DFT results

DD-PBE0 on HSE06 geometries run on cubic GaP, Hg_{Ga} center, net charge 0, electron spin 1/2, roughly Cs local symmetry (remark: probably depends on the cell's size; sensitive to the k-mesh) finished: net spin on all the Ga atoms = 0.09 electrons, net spin on all the Hg atoms = 0.04 electrons, net spin on all the P atoms = 0.86 electrons
DD-PBE0 on HSE06 geometries run on β-Ga2O3, Mg_{Ga}–Si_{Ga} pair, +1 charge state, spin-1/2, at Ga sites with 4 and 6 O neighbors at average distances of 1.84 and 2.00 Å respectively, near-C1 symmetry finished: net spin on all the Ga atoms = -0.01 electrons, net spin on all the Mg atoms = 0.00 electrons, net spin on all the O atoms = 1.02 electrons, net spin on all the Si atoms = 0.00 electrons
r²SCAN on HSE06 geometries run on alpha-GaN, Li_{Ga}–Li_{i} pair, +1 charge state, spin-1, near-Cs symmetry finished: net spin on all the Ga atoms = -0.05 electrons, net spin on all the Li atoms = 0.06 electrons, net spin on all the N atoms = 2.00 electrons